DFT results

Task: estimate the r2SCAN on HSE06 geometries result for a Sc_Ga-Li_Ga pair in wurtzite GaN (space group P6_3mc, hexagonal) (charge -1, spin 1/2, about C1 symmetry, nucleus: Ga with 4 N at 1.92 to 1.95 Å, 1.95 Å from the atom with the most spin).
Answer: ⁶⁹Ga nuclear quadrupole coupling eQV_zz/h 12.1 MHz and integrated spin magnetization in the atom's Voronoi volume -0.005 electrons

Task: estimate the r2SCAN on HSE06 geometries result for a Ga_Si-Ga_Si pair in quartz (SiO2) (space group P3_221, trigonal) (charge -1, spin 1/2, about C1 symmetry, nucleus: Ga with 4 O at 1.78 to 1.90 Å, part of the defect, 1.9 Å from the atom with the most spin).
Answer: ⁶⁹Ga nuclear quadrupole coupling eQV_zz/h 32.2 MHz and integrated spin magnetization in the atom's Voronoi volume -0.007 electrons

Task: estimate the DD-PBE0 on HSE06 geometries result for a Li_Ga-F_O pair in monoclinic Ga2O3 (charge 0, spin 1/2, on the Ga site with 4 O at a mean 1.84 Å and the O site with 3 Ga at a mean 1.91 Å, about C1 symmetry, nucleus: Ga with 4 O at 1.83 to 1.86 Å, 3.33 Å from the atom with the most spin).
Answer: ⁶⁹Ga nuclear quadrupole coupling eQV_zz/h 16.0 MHz and integrated spin magnetization in the atom's Voronoi volume -0.002 electrons

Task: estimate the HSE06 result for an Os_Ga center in ZnGaInO4 (space group P2/m, monoclinic) (Ga and Zn ordered in rows, charge 0, spin 3/2, about Cs symmetry, nucleus: Ga with 5 O at 1.84 to 2.24 Å, 3.44 Å from the atom with the most spin, mean of 2 alike).
Answer: ⁶⁹Ga nuclear quadrupole coupling eQV_zz/h 16.6 MHz, asymmetry parameter η 0.44, integrated spin magnetization in the atom's Voronoi volume 0.014 electrons, l = 0 projected spin population in the atom's PAW sphere 0.008 electrons, site-projected net spin of p character (PAW sphere) 0.009 electrons and atomic d spin population ρd (PAW sphere) 0.003 electrons